Simulation summary

* Cl2 I2 Th1 [C2/m]: r2SCAN+rVV10 (remark: elastically unstable) 46 component of the elastic stiffness tensor in Voigt notation -1.2 GPa
* Ga1 Ni2 O7 Sr2 Y1 [Ima2]: r2SCAN+U 11 component of the elastic stiffness tensor in Voigt notation 210 GPa, 12 component of the elastic stiffness tensor in Voigt notation 67.9 GPa, 13 component of the elastic stiffness tensor in Voigt notation 59.7 GPa, 22 component of the elastic stiffness tensor in Voigt notation 216 GPa, 23 component of the elastic stiffness tensor in Voigt notation 59.8 GPa, 33 component of the elastic stiffness tensor in Voigt notation 246 GPa
* P2 Te1 Y4 [R3̄m]: r2SCAN+rVV10 11 component of the elastic stiffness tensor in Voigt notation 130 GPa, 12 component of the elastic stiffness tensor in Voigt notation 33.4 GPa, 13 component of the elastic stiffness tensor in Voigt notation 39.6 GPa, 33 component of the elastic stiffness tensor in Voigt notation 123 GPa, 44 component of the elastic stiffness tensor in Voigt notation 35.2 GPa, 14 component of the elastic stiffness tensor in Voigt notation 14.4 GPa
* Mn3 Si1 Zr2 [P6₃/mmc]: r2SCAN 11 component of the elastic stiffness tensor in Voigt notation 192 GPa, 12 component of the elastic stiffness tensor in Voigt notation 20.5 GPa, 13 component of the elastic stiffness tensor in Voigt notation 36.8 GPa, 33 component of the elastic stiffness tensor in Voigt notation 210 GPa, 44 component of the elastic stiffness tensor in Voigt notation 83.4 GPa
* As1 Cu1 Ga2 S2 [I4̄m2]: r2SCAN 11 component of the elastic stiffness tensor in Voigt notation 148 GPa, 12 component of the elastic stiffness tensor in Voigt notation 31.1 GPa, 13 component of the elastic stiffness tensor in Voigt notation 61.2 GPa, 33 component of the elastic stiffness tensor in Voigt notation 113 GPa, 44 component of the elastic stiffness tensor in Voigt notation 52.7 GPa, 66 component of the elastic stiffness tensor in Voigt notation 26.2 GPa
* C5 Ti5 V1 [C2/m]: r2SCAN 11 component of the elastic stiffness tensor in Voigt notation 472 GPa, 12 component of the elastic stiffness tensor in Voigt notation 111 GPa, 13 component of the elastic stiffness tensor in Voigt notation 130 GPa, 22 component of the elastic stiffness tensor in Voigt notation 494 GPa, 23 component of the elastic stiffness tensor in Voigt notation 108 GPa, 33 component of the elastic stiffness tensor in Voigt notation 459 GPa
* IrGe [Pnma]: r2SCAN 11 component of the elastic stiffness tensor in Voigt notation 392 GPa, 12 component of the elastic stiffness tensor in Voigt notation 161 GPa, 13 component of the elastic stiffness tensor in Voigt notation 132 GPa, 22 component of the elastic stiffness tensor in Voigt notation 189 GPa, 23 component of the elastic stiffness tensor in Voigt notation 155 GPa, 33 component of the elastic stiffness tensor in Voigt notation 264 GPa
* C1 N3 O2 Ti6 [C2/m]: r2SCAN 46 component of the elastic stiffness tensor in Voigt notation 22.3 GPa
* Ag4 Ca4 Sr3 [Immm]: r2SCAN 11 component of the elastic stiffness tensor in Voigt notation 34.2 GPa, 12 component of the elastic stiffness tensor in Voigt notation 21.7 GPa, 13 component of the elastic stiffness tensor in Voigt notation 24.8 GPa, 22 component of the elastic stiffness tensor in Voigt notation 39.2 GPa, 23 component of the elastic stiffness tensor in Voigt notation 18.5 GPa, 33 component of the elastic stiffness tensor in Voigt notation 39.0 GPa
* Hf5 Rh4 Ru1 [P4/mmm]: r2SCAN 11 component of the elastic stiffness tensor in Voigt notation 227 GPa, 12 component of the elastic stiffness tensor in Voigt notation 170 GPa, 13 component of the elastic stiffness tensor in Voigt notation 186 GPa, 33 component of the elastic stiffness tensor in Voigt notation 207 GPa, 44 component of the elastic stiffness tensor in Voigt notation 61.9 GPa, 66 component of the elastic stiffness tensor in Voigt notation 60.9 GPa
* C₁₀H₁₂ClNO₃ [P2₁]: r2SCAN+rVV10 44 component of the elastic stiffness tensor in Voigt notation 9.3 GPa, 55 component of the elastic stiffness tensor in Voigt notation 14.5 GPa, 66 component of the elastic stiffness tensor in Voigt notation 6.1 GPa, 15 component of the elastic stiffness tensor in Voigt notation 5.5 GPa, 25 component of the elastic stiffness tensor in Voigt notation -1.7 GPa, 35 component of the elastic stiffness tensor in Voigt notation 10.9 GPa
* Cu1 In1 S5 Zn3 [P1]: r2SCAN 45 component of the elastic stiffness tensor in Voigt notation 0.1 GPa, 46 component of the elastic stiffness tensor in Voigt notation 0.0 GPa, 56 component of the elastic stiffness tensor in Voigt notation 0.0 GPa